DFT results

Formula & Symmetry & Case & Method & Remark & Result \\
\hline
TiCoMnSi2 & I-4m2, No. 119 & - & r2SCAN & doubtful & G_VRH 71.08 GPa; VRH-averaged elastic modulus E 182.6 GPa; elastic stiffness c11 195.4 GPa; elastic stiffness c12 109.2 GPa; elastic stiffness c13 97.75 GPa; elastic stiffness c33 285.2 GPa \\
GaBP2 & R3m, No. 160 & at the lattice parameters of GaBAs2 & PET-OMat-S (machine-learned potential) & - & G_VRH 55.01 GPa; VRH-averaged elastic modulus E 120.1 GPa; elastic stiffness c11 117.3 GPa; elastic stiffness c12 15.87 GPa; elastic stiffness c13 6.79 GPa; elastic stiffness c33 148.4 GPa \\
Fe2Pt3Ni2 & I4mm & - & EAM (force field) & doubtful: it relaxed to a cell whose proportions differ from the given one's by over 8% & G_VRH 44.27 GPa; VRH-averaged elastic modulus E 122.8 GPa; elastic stiffness c11 282.8 GPa; elastic stiffness c12 180.5 GPa; elastic stiffness c13 194.0 GPa; elastic stiffness c33 174.4 GPa \\
GaAlSSe2 & Cm, No. 8 & ordering with Cm symmetry, 57% of pairs unlike & PET-OMAD-S (machine-learned potential) & - & G_VRH 22.16 GPa; VRH-averaged elastic modulus E 53.28 GPa; highest Gamma-point phonon wavenumber of the calculated cell 471.8 cm-1; configurational energy (Cc ordering taken as zero) -0.951 meV per atom; ν_VRH 0.202; polycrystalline P-wave velocity 3.830 km/s \\
Co3PdPt2 & P3m1, No. 156 & - & SevenNet-l3i5 (machine-learned potential) & - & G_VRH 34.66 GPa; VRH-averaged elastic modulus E 98.15 GPa; elastic stiffness c11 295.1 GPa; elastic stiffness c12 171.4 GPa; elastic stiffness c13 151.3 GPa; elastic stiffness c33 235.6 GPa \\
Ti5IrGa2 & I4/mmm & - & MACE-MPA-0 (machine-learned potential) & - & G_VRH 42.67 GPa; VRH-averaged elastic modulus E 115.4 GPa; elastic stiffness c11 202.1 GPa; elastic stiffness c12 92.79 GPa; elastic stiffness c13 109.7 GPa; elastic stiffness c33 147.9 GPa \\
Pt2La3Ge2 & Immm, No. 71 & - & PET-OMat-S (machine-learned potential) & - & G_VRH 17.89 GPa; VRH-averaged elastic modulus E 49.44 GPa; ν_VRH 0.382; polycrystalline P-wave velocity 3.253 km/s; aggregate shear-wave velocity V_S 1.423 km/s; Debye temperature from elastic constants 162.4 K \\
TaNbRu2Co4 & Pmm2 & - & MACE-MPA-0 (machine-learned potential) & - & G_VRH 98.56 GPa; VRH-averaged elastic modulus E 260.8 GPa; ν_VRH 0.323; polycrystalline P-wave velocity 5.790 km/s; aggregate shear-wave velocity V_S 2.961 km/s; Debye temperature from elastic constants 418.5 K \\
Ga4P3N & Pm-3m & - & PET-OMat-S (machine-learned potential) & - & G_VRH 43.86 GPa; VRH-averaged elastic modulus E 115.5 GPa; elastic stiffness c11 191.6 GPa; elastic stiffness c12 62.08 GPa; elastic stiffness c44 33.64 GPa; ν_VRH 0.317 \\
CuCo3 & P63/mmc, No. 194 & - & PET-OMat-S (machine-learned potential) & - & G_VRH 85.49 GPa; VRH-averaged elastic modulus E 223.2 GPa; elastic stiffness c11 311.1 GPa; elastic stiffness c12 145.9 GPa; elastic stiffness c13 110.2 GPa; elastic stiffness c33 367.9 GPa \\
Fe5CoNi & Cm & - & PET-OMat-S (machine-learned potential) & - & G_VRH 70.56 GPa; VRH-averaged elastic modulus E 185.5 GPa; ν_VRH 0.314; polycrystalline P-wave velocity 5.652 km/s; aggregate shear-wave velocity V_S 2.942 km/s; Debye temperature from elastic constants 433.6 K \\
Pt3V2 & Immm, No. 71 & - & PET-MAD-S 1.6 (machine-learned potential) & - & G_VRH 100.8 GPa; VRH-averaged elastic modulus E 264.2 GPa; ν_VRH 0.310; polycrystalline P-wave velocity 4.787 km/s; aggregate shear-wave velocity V_S 2.512 km/s; Debye temperature from elastic constants 344.8 K \\